Computed values

DFT-r2SCAN predicts that Sc3Fe2Si3 [Cmcm] has a shear elastic modulus of 85.1 GPa, a Young's modulus of 203 GPa, a Poisson's ratio ν of 0.19, a calculated density of 4.29 g/cm³, a modulus of hydrostatic compression of 109 GPa and a universal anisotropy of 0.14.